DFT results

According to r2SCAN, monoclinic BrCe$_3$S$_8$Si$_2$ (C2/c, #15) has an electron density of states mass of 28 m_e, an effective density of conduction states at 300 K of 3.7e+21 per cm³, a distance to the next conduction band of its spin of 0.00 eV, a distance to the conduction bottom of the other spin of 0.03 eV, a hole density of states mass of 25 m_e and an effective density of valence states at 300 K of 3.1e+21 per cm³.

At the r2SCAN+rVV10 level, Y4N2Te3 (C2/m) shows an electron density of states mass of 0.80 m_e, an effective density of conduction states at 300 K of 1.8e+19 per cm³, a distance to the next conduction band of 1.15 eV, a hole mass of 0.32 m_e, a hole density of states mass of 0.99 m_e and an effective density of valence states at 300 K of 2.5e+19 per cm³.

According to r2SCAN, orthorhombic F$_4$H$_2$Pb (Fddd, #70) has an electron density of states mass of 3.8 m_e, an effective density of conduction states at 300 K of 1.8e+20 per cm³, a distance to the next conduction band of 0.53 eV, a hole mass of 2.5 m_e, a hole density of states mass of 3.7 m_e and an effective density of valence states at 300 K of 1.8e+20 per cm³.

According to r2SCAN+rVV10, cubic F$_{12}$P$_4$Pd (I$\bar{4}$3m, #217) has an electron density of states mass of 13 m_e, an effective density of conduction states at 300 K of 1.1e+21 per cm³, a distance to the next conduction band of 0.01 eV, a hole mass of 4.9 m_e, a hole density of states mass of 15 m_e and an effective density of valence states at 300 K of 1.5e+21 per cm³.

At the r2SCAN level, cubic RuTeTi (F$\bar{4}$3m, #216) shows an electron density of states mass of 1.4 m_e, an effective density of conduction states at 300 K of 4.2e+19 per cm³, a distance to the next conduction band of 0.67 eV, a hole mass of 0.85 m_e, a hole density of states mass of 3.0 m_e and an effective density of valence states at 300 K of 1.3e+20 per cm³.

At the r2SCAN level, tetragonal BiCa$_2$H (P4/nmm, #129) shows an electron density of states mass of 0.81 m_e, an effective density of conduction states at 300 K of 1.8e+19 per cm³, a distance to the next conduction band of 0.00 eV, a hole mass of 0.38 m_e, a hole density of states mass of 0.59 m_e and an effective density of valence states at 300 K of 1.1e+19 per cm³.

According to r2SCAN+rVV10, monoclinic C$_{10}$H$_{12}$Cl$_2$CuO$_6$ (C2/c, #15) has an electron density of states mass of 5.9 m_e, an effective density of conduction states at 300 K of 3.6e+20 per cm³, a distance to the next conduction band of its spin of 0.00 eV, a hole mass of 23 m_e, a hole density of states mass of 9.7 m_e and an effective density of valence states at 300 K of 7.5e+20 per cm³.

According to r2SCAN+rVV10, monoclinic Na$_4$Si$_2$SrTe$_6$ (C2, #5) has an electron density of states mass of 0.83 m_e, an effective density of conduction states at 300 K of 1.9e+19 per cm³, a distance to the next conduction band of 0.15 eV, a hole mass of 1.9 m_e, a hole density of states mass of 2.8 m_e and an effective density of valence states at 300 K of 1.2e+20 per cm³.

At the r2SCAN+rVV10 level, monoclinic AsCsSe$_3$ (P2$_1$, #4) shows an electron density of states mass of 1.1 m_e, an effective density of conduction states at 300 K of 2.8e+19 per cm³, a distance to the next conduction band of 0.30 eV, a hole mass of 2.0 m_e, a hole density of states mass of 3.2 m_e and an effective density of valence states at 300 K of 1.4e+20 per cm³.

At the r2SCAN level, orthorhombic CuPbSe$_3$Tm (Pnma, #62) shows an electron density of states mass of 2.0 m_e, an effective density of conduction states at 300 K of 7.3e+19 per cm³, a distance to the next conduction band of 0.00 eV, a hole mass of 0.91 m_e, a hole density of states mass of 1.1 m_e and an effective density of valence states at 300 K of 3e+19 per cm³.

According to r2SCAN, monoclinic As$_2$BeNaZn (C2/m, #12) has an electron density of states mass of 1.0 m_e, an effective density of conduction states at 300 K of 2.6e+19 per cm³, a distance to the next conduction band of 0.98 eV, a hole mass of 0.24 m_e, a hole density of states mass of 0.57 m_e and an effective density of valence states at 300 K of 1.1e+19 per cm³.

According to r2SCAN, orthorhombic K$_2$MgP$_2$Zn (Ibam, #72) has an electron density of states mass of 0.50 m_e, an effective density of conduction states at 300 K of 9e+18 per cm³, a distance to the next conduction band of 0.30 eV, a hole mass of 0.73 m_e, a hole density of states mass of 2.6 m_e and an effective density of valence states at 300 K of 1.1e+20 per cm³.

According to r2SCAN+rVV10, Rb2PtCl6 (Fm-3m) has an electron density of states mass of 1.4 m_e, an effective density of conduction states at 300 K of 4.3e+19 per cm³, a distance to the next conduction band of 0.83 eV, a hole mass of 2.9 m_e, a hole density of states mass of 13 m_e and an effective density of valence states at 300 K of 1.1e+21 per cm³.

At the r2SCAN+rVV10 level, tetragonal Br$_2$Cl$_4$Rb$_2$Ru (I4/mmm, #139) shows an electron density of states mass of 3.9 m_e, an effective density of conduction states at 300 K of 1.9e+20 per cm³, a distance to the next conduction band of its spin of 0.01 eV, a hole mass of 3.9 m_e, a hole density of states mass of 3.9 m_e and an effective density of valence states at 300 K of 1.9e+20 per cm³.

At the r2SCAN+rVV10 level, orthorhombic B$_2$Se$_6$Sr (Cmce, #64) shows an electron density of states mass of 0.90 m_e, an effective density of conduction states at 300 K of 2.2e+19 per cm³, a distance to the next conduction band of 0.25 eV, a hole mass of 0.55 m_e, a hole density of states mass of 0.54 m_e and an effective density of valence states at 300 K of 9.9e+18 per cm³.

According to r2SCAN, orthorhombic AlBMg$_2$O$_5$ (Pbam, #55) has an electron density of states mass of 0.43 m_e, an effective density of conduction states at 300 K of 7.1e+18 per cm³, a distance to the next conduction band of 0.99 eV, a hole mass of 1.8 m_e, a hole density of states mass of 3.5 m_e and an effective density of valence states at 300 K of 1.6e+20 per cm³.

At the r2SCAN+U level, orthorhombic BFe$_2$GaO$_5$ (Pbam, #55) shows an electron density of states mass of 0.27 m_e, an effective density of conduction states at 300 K of 3.6e+18 per cm³, a distance to the next conduction band of its spin of 0.58 eV, a distance to the conduction bottom of the other spin of 0.13 eV, a hole mass of 4.4 m_e and a hole density of states mass of 6.6 m_e.

At the r2SCAN level, rhombohedral LaLi$_3$Se$_3$ (R$\bar{3}$, #148) shows an electron density of states mass of 4.5 m_e, an effective density of conduction states at 300 K of 2.4e+20 per cm³, a distance to the next conduction band of 0.10 eV, a hole mass of 1.5 m_e, a hole density of states mass of 2.3 m_e and an effective density of valence states at 300 K of 8.7e+19 per cm³.

According to r2SCAN, cubic O$_6$PuRa$_2$Zn (Fm$\bar{3}$m, #225) has an electron density of states mass of 12 m_e, an effective density of conduction states at 300 K of 1.1e+21 per cm³, a distance to the next conduction band of its spin of 0.00 eV, a hole mass of 6.3 m_e, a hole density of states mass of 5.7 m_e and an effective density of valence states at 300 K of 3.4e+20 per cm³.

At the r2SCAN level, monoclinic EuKO$_6$Se$_2$ (C2/c, #15) shows an electron density of states mass of 18 m_e, an effective density of conduction states at 300 K of 2e+21 per cm³, a distance to the next conduction band of its spin of 0.00 eV, a distance to the conduction bottom of the other spin of 3.84 eV, a hole mass of 5.7 m_e and a hole density of states mass of 6.2 m_e.

According to r2SCAN+rVV10, cubic potassium hexabromopalladate has an electron density of states mass of 0.83 m_e, an effective density of conduction states at 300 K of 1.9e+19 per cm³, a distance to the next conduction band of 1.14 eV, a hole mass of 1.3 m_e, a hole density of states mass of 5.4 m_e and an effective density of valence states at 300 K of 3.1e+20 per cm³.

According to r2SCAN, CsP4H7 (P1) has an electron density of states mass of 1.6 m_e, an effective density of conduction states at 300 K of 4.9e+19 per cm³, a distance to the next conduction band of 0.37 eV, a hole mass of 1.8 m_e, a hole density of states mass of 2.0 m_e and an effective density of valence states at 300 K of 7.3e+19 per cm³.

According to r2SCAN+rVV10, monoclinic CrCuH$_{12}$N$_4$O$_4$ (C2/c, #15) has an electron density of states mass of 18 m_e, an effective density of conduction states at 300 K of 1.9e+21 per cm³, a distance to the next conduction band of its spin of 0.00 eV, a hole mass of 47 m_e, a hole density of states mass of 19 m_e and an effective density of valence states at 300 K of 2.1e+21 per cm³.

At the r2SCAN level, tetragonal F$_5$NaORb$_2$Ti (I4mm, #107) shows an electron density of states mass of 20 m_e, an effective density of conduction states at 300 K of 2.3e+21 per cm³, a distance to the next conduction band of 0.73 eV, a hole mass of 6.9 m_e, a hole density of states mass of 11 m_e and an effective density of valence states at 300 K of 9.1e+20 per cm³.

According to r2SCAN, orthorhombic cadmium niobate (Cd$_2$Nb$_2$O$_7$) (Ima2, #46) has an electron density of states mass of 0.38 m_e, an effective density of conduction states at 300 K of 5.9e+18 per cm³, a distance to the next conduction band of 0.96 eV, a hole mass of 2.7 m_e, a hole density of states mass of 7.3 m_e and an effective density of valence states at 300 K of 4.9e+20 per cm³.

At the r2SCAN level, MgV2Co3Sb3 (Cc) shows an electron density of states mass of 3.0 m_e, an effective density of conduction states at 300 K of 1.3e+20 per cm³, a distance to the next conduction band of 0.10 eV, a hole mass of 3.6 m_e, a hole density of states mass of 6.6 m_e and an effective density of valence states at 300 K of 4.3e+20 per cm³.

According to r2SCAN, cubic Na$_6$O$_9$S$_2$ (Fm$\bar{3}$m, #225) has an electron density of states mass of 0.51 m_e, an effective density of conduction states at 300 K of 9e+18 per cm³, a distance to the next conduction band of 1.59 eV and a distance to the next valence band of 0.00 eV.

According to r2SCAN+rVV10, orthorhombic PaPtRbTe$_3$ (Cmcm, #63) has an electron density of states mass of 19 m_e, an effective density of conduction states at 300 K of 2.1e+21 per cm³, a distance to the next conduction band of 0.00 eV, a hole mass of 1.3 m_e, a hole density of states mass of 3.1 m_e and an effective density of valence states at 300 K of 1.4e+20 per cm³.

At the r2SCAN level, AgHgPuO5 (C2/c) shows an electron density of states mass of 4.6 m_e, an effective density of conduction states at 300 K of 2.5e+20 per cm³, a distance to the next conduction band of its spin of 0.00 eV, a hole mass of 4.0 m_e, a hole density of states mass of 6.3 m_e and an effective density of valence states at 300 K of 3.9e+20 per cm³.

At the r2SCAN+rVV10 level, Tl3Er2ScTe6 (C2/m) shows an electron density of states mass of 3.7 m_e, an effective density of conduction states at 300 K of 1.8e+20 per cm³, a distance to the next conduction band of 0.07 eV, a hole mass of 0.21 m_e, a hole density of states mass of 0.21 m_e and an effective density of valence states at 300 K of 2.5e+18 per cm³.

At the r2SCAN+rVV10 level, monoclinic BiPrS$_4$Tl$_2$ (P2/m, #10) shows an electron density of states mass of 0.42 m_e, an effective density of conduction states at 300 K of 7e+18 per cm³, a distance to the next conduction band of 0.35 eV, a hole mass of 0.42 m_e, a hole density of states mass of 0.42 m_e and an effective density of valence states at 300 K of 6.8e+18 per cm³.

According to r2SCAN, Cu3V2O8 (P21/c) has an electron density of states mass of 14 m_e, an effective density of conduction states at 300 K of 1.3e+21 per cm³, a distance to the next conduction band of its spin of 0.04 eV, a hole mass of 2.6 m_e, a hole density of states mass of 4.0 m_e and an effective density of valence states at 300 K of 2e+20 per cm³.